Simulation summary

| crystal | system | theory | remark | gallium-69 contact hyperfine constant [MHz] | Ga-69 dipolar hyperfine constant A_dip (A∥ = A_iso + 2A_dip) [MHz] |
|---|---|---|---|---|---|
| wurtzite gallium mononitride | Al_Ga-N_i complex, charge +1, spin 1, about Cs symmetry, nucleus: Ga with 4 N at 1.92 to 1.95 Å, 4.56 Å from the atom with the most spin, mean of 2 alike | PBEsol on HSE06 geometries | the isotropic part lacks core polarization | 9.30 | 1.24 |